First-principles data

zirconium nitride fluoride in P2$_1$/c, no. 14
functional: r2SCAN
volume: 12.7 A^3/atom